We ran GGA-PBEsol on an isolated Ni impurity in CuSi (space group Immm, orthorhombic) and found that its heat of solution of Ni on Cu's site is -1.11 eV, its heat of solution of Ni on Cu's site at saturation is 0.24 eV and its change of volume by one atom of Ni on Cu's site is -2.8 Å³.